DFT results

Calculations on OsRuSrO6 [P312, trigonal] with r2SCAN yield a highest lattice vibrational frequency of 655 1/cm, a phonon band center of 355 1/cm, a Debye characteristic temperature from the first moment of the phonon spectrum of 682 K, a largest phonon band gap of 104 1/cm, an energy of zero-point lattice vibrations of 66.1 meV/atom and a constant-volume specific heat capacity at 298 K of 0.360 J/g·K.

With r2SCAN+rVV10, we obtain for In4AgSbSe8 [R3m, rhombohedral] a √⟨u²⟩ per Cartesian component for Ag at 0 K of 0.051 angstrom, a √⟨u²⟩ per Cartesian component for In at 0 K of 0.045 angstrom, a √⟨u²⟩ per Cartesian component for Sb at 0 K of 0.044 angstrom and a √⟨u²⟩ per Cartesian component for Se at 0 K of 0.046 angstrom.

With r2SCAN+rVV10, we obtain for NaCsPH [P3m1, trigonal] (remark: without LO-TO splitting) a highest Γ-point phonon frequency of 2235 1/cm.

Calculations on VTaO5 [P4/n, tetragonal] (at 300 K) with r2SCAN yield a median mean free path of heat-carrying phonons of 19 nm, a thermal-conductivity-weighted median phonon group velocity of 2.7 km s⁻¹ and a median relaxation time τ of the heat carriers of 7.2 ps.

Calculations on sulvanite (VCu3S4) (at 600 K) with r2SCAN yield a third- to second-order force ratio F3/F2 in percent at classical thermal displacements of 26, a 100 × τ_4ph⁻¹/τ_total⁻¹ for heat-carrying modes of 20 and a Wigner coherence term as a percentage of total κL of 4.

Calculations on conduction electrons in SbB2O4F [P3_2, trigonal] with r2SCAN+SOC yield a Seebeck coefficient α for a doping density of 1e+18/cm³ at 600 K of -742 uV/K, a Seebeck coefficient α for a doping density of 1e+19/cm³ at 600 K of -544 uV/K, a Seebeck coefficient α for a doping density of 1e+20/cm³ at 600 K of -346 uV/K and a Seebeck coefficient α for a doping density of 1e+21/cm³ at 600 K of -152 uV/K.

With r2SCAN, we obtain for TaB2 [I4_1/amd, tetragonal] a percent change in lattice parameter a per 1% change in volume of 0.35 and a percent change in lattice parameter c per 1% change in volume of 0.30.

With r2SCAN and r2SCAN+rVV10, we obtain for S4I2O15 [P1] an ωLO,max of 1448 1/cm.

Calculations on WMnMg2O6 [R3, rhombohedral] (at 600 K) with r2SCAN+U yield a frequency ω at which the normalized cumulative κL of 100 nm grains reaches 50% of 73 1/cm and a frequency ω at which the normalized cumulative κL of 100 nm grains reaches 90% of 184 1/cm.

With r2SCAN, we obtain for InCuSiS4 [I-4, tetragonal] (at 600 K) an a-axis phonon thermal conductivity κph of 3.0 W/m-K, a LTC along the b-axis of 3.0 W/m-K and a κ_lat (c axis) of 4.0 W/m-K.

With r2SCAN+U and HSE06, we obtain for FeInB2O6 [R-3, rhombohedral] a static εr of 10.9.

With r2SCAN+SOC, we obtain for conduction electrons in CuLuO2 [P6_3/mmc, hexagonal] a Seebeck coefficient α for a doping density of 1e+18/cm³ at 300 K of -450 uV/K, a Seebeck coefficient α for a doping density of 1e+19/cm³ at 300 K of -256 uV/K, a Seebeck coefficient α for a doping density of 1e+20/cm³ at 300 K of -91 uV/K and a Seebeck coefficient α for a doping density of 1e+21/cm³ at 300 K of -57 uV/K.

Calculations on conduction electrons in Sr5Ge2N6 [C2/c, monoclinic] with HSE06+SOC yield a Seebeck coefficient α for a doping density of 1e+18/cm³ at 900 K of -483 uV/K, a Seebeck coefficient α for a doping density of 1e+19/cm³ at 900 K of -288 uV/K and a Seebeck coefficient α for a doping density of 1e+20/cm³ at 900 K of -115 uV/K.

In experiments on VS (P63/mmc), the formation enthalpy is -188 kJ/mol (B8, 298 K). With r2SCAN, we obtain for VS [P6_3/mmc, hexagonal] an E_f of -1.32 eV/atom.

Calculations on hole transport in C2H6N4NaO4P [C2/c, monoclinic] with r2SCAN+SOC (remark: The holes are so heavy that they may hop rather than move in bands, which the calculation assumes) yield a Seebeck coefficient α for a doping density of 1e+18/cm³ at 900 K of 783 uV/K, a Seebeck coefficient α for a doping density of 1e+19/cm³ at 900 K of 585 uV/K, a Seebeck coefficient α for a doping density of 1e+20/cm³ at 900 K of 386 uV/K and a Seebeck coefficient α for a doping density of 1e+21/cm³ at 900 K of 183 uV/K.

With r2SCAN and HSE06, we obtain for CuHPO4 [R-3, rhombohedral] a centre of the most intense infrared absorption band of 3324 1/cm, an infrared intensity IIR of the strongest IR-active phonon of 2217 km/mol, an IR intensity summed over all modes of 6045 km/mol and an ωLO,max of 3365 1/cm.

With r2SCAN, we obtain for Cr2GeC MAX phase a distance between the nearest chromium and carbon atoms of 2.02 angstrom and a distance between the nearest chromium and germanium atoms of 2.64 angstrom.

Calculations on Cs3SbS3 [P2_13, cubic] with r2SCAN+rVV10 and r2SCAN yield a maximum squared thickness-shear coupling factor of 0.4 %, a largest thin-film piezoelectric coefficient e31,f of 0.05 C/m² and a maximum thin-film energy harvesting figure of merit of 0.03 GPa.

With r2SCAN, we obtain for AlZnIrTi [F-43m, cubic] a largest longitudinal piezoelectric stress constant of 0.65 C/m², a maximum longitudinal piezoelectric coefficient d33* of 2.7 pC/N, a largest piezoelectric shear constant d of 4.7 pC/N, an absolute value of the hydrostatic piezoelectric charge coefficient of 0.0 pC/N, an effective g33 along the optimum direction of 5.8 mV m/N and a maximum thickness-mode electromechanical coupling coefficient k_t² of 0.3 %.

Calculations on PbAgSm [P6_3mc, hexagonal] with HSE06 yield an intrinsic carrier conc. (T = 300 K) of 3e+20 cm⁻³, an intrinsic carrier conc. (T = 600 K) of 3.2e+20 cm⁻³ and an intrinsic carrier conc. (T = 900 K) of 3.6e+20 cm⁻³.

Calculations on VO4Se [P2_1/c, monoclinic] (at 600 K) with r2SCAN+U yield a phonon frequency below which 50% of the heat is carried of 75 1/cm and a phonon frequency below which 90% of the heat is carried of 767 1/cm.

With r2SCAN, we obtain for barium tetragermanate-type BaSi4O9 [P321, trigonal] (at 600 K) a κ_lat of 3.7 W/m-K, a lattice thermal conductivity κl in the absence of isotopic disorder of 3.7 W/m-K, a lattice thermal conductivity including grain-boundary scattering (100 nm grains) of 3.2 W/m-K, a lattice component of thermal diffusivity of 1.2 mm²/s, a ρc_v of 3.02 MJ/(m³ K) and an anharmonic phonon line width in % of frequency (heat-capacity-weighted average) of 1.8.

Calculations on conduction electrons in Mg2P2Se6 [R-3, rhombohedral] with HSE06+SOC yield a (PF/τ)_max (300 K) of 17 ×10¹⁰ W/(m K² s), a (PF/τ)_max (600 K) of 36 ×10¹⁰ W/(m K² s) and a (PF/τ)_max (900 K) of 62 ×10¹⁰ W/(m K² s).

With r2SCAN+SOC, we obtain for LaOS [Cmce] a Seebeck coefficient α at 900 K without doping of -88 uV/K.